r2SCAN predicts that the (10-11) facet of CaAs₂O₆ (P-31m) (outermost layer O, subsurface O and As, from the bulk band edges) has an ionization energy of 8.26 eV.
HSE06 gives the (100) facet of tungstia (WO₃) (Pbcm) (outermost layer half a layer of O, subsurface W, from the bulk band edges) an ionization energy of 8.73 eV.